Calculated properties

With r²SCAN+D3(BJ)-ATM, we obtain for LaYO2 in R-3m a formation energy of -3.10 eV per atom. Calculations on hexagonal La6 Rh1 Sn2 in P-62m with BLYP (remark: doubtful: it includes the strain energy of another functional's geometry) yield a formation energy of -0.54 eV per atom. With GGA-PBEsol, we obtain for tetragonal Cu2 S4 Si1 Sr1 in I-42m a formation energy of -0.93 eV per atom. Calculations on hexagonal Cu1 Hf6 Te2 in P-62m with LDA (remark: doubtful: it includes the strain energy of another functional's geometry) yield a formation energy of -0.41 eV per atom. With PET-OMat-S (machine-learned potential), we obtain for LiSnAs in R-3m a formation energy of -0.39 eV per atom. With GGA-PBEsol, we obtain for monoclinic Au1 Rb1 S2 Se1 in C2/c a formation energy of -0.46 eV per atom. Calculations on orthorhombic Co1 Fe5 Pd1 Pt3 in Pmm2 with r²SCAN yield a formation energy of -0.23 eV per atom. Calculations on orthorhombic Ag3 Sn1 in Cmcm with GGA-PBEsol yield a formation energy of 0.02 eV per atom. In experiments on Ag3 Sn1 (ε, Pmmn), the formation enthalpy is -16.7 kJ/mol (298 K, nominal composition Ag0.744Sn0.256, tin solution calorimetry).